Calculated properties

Task: estimate the ωB97M-V/SMD//B3LYP-D4 result for the second transition state in the aqueous oxidation of the Si-H bond of Si(OH)3-H by H2SO5 (3 further explicit waters, etchant at 1 mol/L, its parts already together, multistep oxidation; at this point: H-O forms, Si-H breaks, O-O breaks and 2 H transfers).
Answer: Wiberg bond index (WBI) for the Si-H bond to the departing group 0.56, charge of the central Si in Knizia's intrinsic atomic orbital scheme 1.72 e and net atomic charge of the leaving H from IAO population analysis -0.16 e

Task: estimate the r2SCAN+rVV10 result for the band of the Si-O stretch of O bonded to Ga and Si (one mode per cell) at the reacting site after the step O-H* + Si(OEt)4 → O-Si(OEt)3* + EtOH on amorphous InGaZnO₄ slab bearing 6.9 OH per square nanometer of surface (1.2 nm² cell) (remark: not checked against measurements; one small patch, and a learned potential made the glass; the product may have lower forms).
Answer: infrared intensity per cell for polarization perpendicular to the surface 140 km/mol

Task: estimate the r2SCAN+rVV10 result for a free-standing (101) film of 6 cation layers cut from polar orthorhombic (Pca21) ZrO2 (polar axis c, with 3 H2O taken up on each face and 1 × (H⁺ taken off on the positive face and H⁺ added on the negative face) per 37 Å² cell) (remark: not checked against measurements; the bare film is only metastable).
Answer: reaction energy ΔE_rxn for H₂O uptake (per cell, bare-film reference, negative if downhill) -10.001 eV

Q: What does RPBE//rev-vdW-DF2 give for CH₂OH* → CH₂* + OH* on Al-terminated Ni₂Al₃(101̄1) (remark: not checked against measurements)?
A: The ΔE of reaction with adsorbates at infinite separation is -1.85 eV.

Q: What does rev-vdW-DF2 give for Al(CH₃)₂ adsorbed on Al/Ni-terminated NiAl(110) precovered with 2.4 dmap per nm² (1.64 nm² cell, dmap: 1-dimethylamino-2-propoxide) (remark: this method missed its lab check on clean surfaces; the layer rearranges into a higher form than its reference, and a lower one may exist; the layer has a lower arrangement that the search missed; the clean surface's cell may differ in width)?
A: The change in adsorption energy relative to the clean surface (positive = weaker binding) is 0.18 eV.

Task: estimate the ωB97M-V//r2SCAN+rVV10 result for the reaction O-Ta(NMe2)4* + O → O-Ta(NMe2)3(NMeCH2)* + OH (hydrogen abstraction by a radical; following O-H* + Ta(NMe2)5 → O-Ta(NMe2)4* + HNMe2; the grafted Ta is bonded to one O of the surface) on hydroxylated α-cristobalite SiO₂(101) with 4.9 single silanols per nm² (1.63 nm² cell) (remark: not checked against measurements; other bonds change too).
Answer: reaction energy from separated reactants to separated products -0.75 eV

Task: estimate the HSE06 on r2SCAN geometries result for an O atom (bonded to 1 In and 3 Zn; 2.65 Å from the defect) at interstitial H (charge -1; as a hydroxyl; nearest metals Zn at 2.4 Å, Zn at 2.5 Å, Zn at 2.8 Å, Zn at 2.8 Å and Zn at 2.8 Å) in a-InZnO (In:Zn = 1:1) (remark: such values missed their lab check; a learned potential made the glass; it may ionize in a larger cell; metals trap two of the electrons, and in HSE06 such forms are almost never as stable as charge +1; the sign means little, as η is near 1).
Answer: ¹⁷O NMR quadrupolar coupling parameter C_Q 2.13 MHz

Q: What does HISS give for interstitial hydrogen near the interfaces of SiO₂ with the two polar faces of GaN (1.8 Å into the amorphous SiO2 from interface 1, the Ga face, (0001), of GaN against SiO2, bonded to 1 O at charge +1, bonded to 1 Ga at charge -1) (remark: one site in one model; the same calculation in HSE06 missed its lab check)?
A: The E(+1/-1) − E_V, with E_V of GaN is 2.98 eV.

Q: What does r2SCAN-D4//ωB97X-D3(BJ) give for the gas-phase oxidative-addition pathway from Rh(CH₂CHCH₂)(CO) + H₂S to RhH(CH₂CHCH₂)(SH)(CO) (remark: the same calculation in ωB97M-V missed its lab check on transition metals' reaction enthalpies)?
A: The ΔH_rxn at 298 K is -116.4 kJ/mol.

Q: What does r2SCAN on HSE06 geometries give for Sb on Y's site in cubic Y2O3 in Ia-3 (charge -3, spin 1/2, on the Y site with 6 O at a mean 2.28 Å, about C2 symmetry, nucleus: Sb with 2 O at 2.15 to 2.16 Å, part of the defect and with the most spin) (remark: this charge is never the stable one)?
A: The spin-up minus spin-down electron count in the atom's Voronoi cell is 0.502 electrons.

Task: estimate the r2SCAN+rVV10 result for (Ga, V) co-doped monoclinic ZrO₂ (P21/c) with 3.12% Ga and 3.12% V on the cation sites (stress-free, one quasi-random Zr30GaVO64 cell).
Answer: mean static k value at fixed strain 20.7, ε_min^S (static, smallest principal value) 16.9, intermediate principal static dielectric constant (strain-clamped) 21.7 and largest eigenvalue of the static dielectric tensor at fixed strain 23.6

Task: estimate the HISS result for an O monovacancy next to a Sn-for-In substitution in c-indium(III) oxide (on the In site with 6 O neighbours at a mean 2.19 Å, net spin 1 μB at charge +2 and 0 μB at charge +1) (remark: one charge is never the lowest (negative U); the pair isn't bound at some charges).
Answer: mass-weighted displacement ΔQ between charge states +2 and +1 3.31 amu^½ Å and peak atomic displacement for the +2/+1 charge-state pair 0.23 angstrom

Task: estimate the r2SCAN on r2SCAN+rVV10 geometries result for a slab model of the tetragonal Hf₀.₅Zr₀.₅O₂ (101) surface (P42/nmc, free-standing, 6 cation layers) (indexed on a 3.6 × 3.6 × 5.2 Å cell, Hf and Zr in alternate planes, with 2 H2O taken up on each face, doped with 2 Y for Hf and 1 O vacancy per 45 Å² cell, dopants in the middle layers) (remark: not checked against measurements; sensitive to the arrangement of H; its sign can depend on which middle layer the dopants took).
Answer: doping-induced change in the vacuum-level step (face with the higher undoped vacuum level minus face with the lower) 0.25 eV

Task: estimate the r2SCAN result for a freestanding 1.18-nm-diameter nanowire oriented along the [21̄1̄0] direction of NbSi₂ (niobium disilicide) in P6₂22 (36 atoms per repeat, as Nb12Si24) (remark: this method missed its lab check on elements' work functions; partly reconstructed from the ideal cut; magnetic here, unlike the bulk, perhaps spuriously).
Answer: workfunction ϕ 4.20 eV

Task: estimate the r2SCAN result for an O atom (of a hydroxyl; neighbours Zn at 1.91 Å (which has 4 O), In at 2.29 Å (6 O); H at 0.974 Å; 0.97 Å from the defect) at an O vacancy holding two H (charge +2; as one H on metal and a hydroxyl; the missing O was bonded to 4 In; nearest metals In at 2.1 Å, In at 2.3 Å, In at 2.3 Å, In at 2.7 Å and Zn at 3.7 Å) in a-InZnO (In:Zn = 2:1) (remark: such values missed their lab check; a learned potential made the glass; the sign means little, as η is near 1).
Answer: ¹⁷O NMR quadrupolar coupling parameter C_Q 5.62 MHz and asymmetry η_Q of the quadrupole coupling tensor 0.94

Q: What does HSE06 on r2SCAN geometries give for an O atom (bonded to 3 In; 2.62 Å from the defect) at interstitial H (charge -1; as H on metal; nearest metals In at 1.7 Å, In at 2.0 Å, In at 3.0 Å, In at 3.3 Å and In at 3.4 Å) in a-InGaO (In:Ga = 3:1) (remark: such values missed their lab check; a learned potential made the glass; usually not the lowest form at this charge)?
A: The ¹⁷O NMR quadrupolar coupling parameter C_Q is 5.25 MHz.